DFT results

crystal	symmetry	system	theory	remark	specific surface energy [J m-2]
YNi4GaAl2	R-3m	(11-20) surface, 10.0 Å film	HISS	doubtful: it includes the strain energy of another functional's geometry	1.7